compound  system  functional  remark  energy of the transition state relative to the neutral site alone and H2 in the gas [eV]
regular Si-O bond near the interface of SiO2 on the polar faces of Al0.25Ga0.75N  1.4 Å into the amorphous SiO2 from interface 2, the N face, (000-1), of Al0.25Ga0.75N against SiO2, total charge 0, reaction: Si-O + H2 → Si-H + H-O  hybrid DFT (HSE06)  one path at one site in one model; the bonds that change differ from those named; not checked against measurements  2.95
O-vacancy defect near the SiO2/Si0.25Ge0.75(001) interface, Si0.25Ge0.75 strain-free  1.4 Å into the amorphous SiO2 from interface 1, total charge 0, reaction: Si-Si + H2 → Si-H + H-Si  RPBE  one path at one site in one model; not checked against measurements  2.80